Computed values

HSE06 gives an Al-on-N antisite (Al_N) in AlN (charge 0, spin 1, about C3v symmetry, nucleus: Al with 4 N at 1.87 to 1.90 Å, 4.88 Å from the atom with the most spin, mean of 6 alike) a quadrupole coupling eQVzz/h of ²⁷Al of 2.71 MHz, a field-gradient asymmetry η of 0.76, a net spin on the atom (in its Voronoi cell) of 0.007 electrons, a net s spin on the atom (in its PAW sphere) of 0.002 electrons, a net p spin on the atom (in its PAW sphere) of 0.003 electrons and a net d spin on the atom (in its PAW sphere) of 0.002 electrons. DD-PBE0 on HSE06 geometries gives a native O interstitial (O_i) in α-Al2O3 (charge -1, spin 1/2, about C2 symmetry, nucleus: Al with 6 O at 1.86 to 1.99 Å, 2.78 Å from the atom with the most spin, mean of 2 alike) (remark: this charge is never the stable one; the sign means little, as η is near 1) a quadrupole coupling eQVzz/h of ²⁷Al of -1.24 MHz.